Computed values

1. Pb$_{2}$HfSnO$_{6}$ (space group Pmm2, No. 25): HSE06@PBE calculated band gap 3.84 eV